Simulation summary

With r²SCAN, we obtain for the tetragonal Al2MgSiN4(1 0 3) surface (space group I-42m) a surface energy of 2.90 J/m². With r²SCAN, we obtain for the hexagonal InN(21-30) surface a surface energy of 1.53 J/m².